Calculated properties

1. low-density amorphous structure of InGaZnO4 at 4.75 grams per cubic centimetre, O atom (neighbours Ga at 1.80 Å (which has 4 O), Zn at 1.95 Å (4 O), In at 2.13 Å (5 O)), quenched sample no. 7, free of defects, convolved with a 1 eV broadening function, energies calibrated on the observed peak of ZnO: LAK with a full core hole on r²SCAN geometries (remark: not checked against measurements; a learned potential made the glass) cross section at the 1st of 2 maxima in the O K-edge NEXAFS spectrum 0.96 Mb, O K-edge XANES peak height (absolute cross section, 2nd of 2 peaks) 0.46 Mb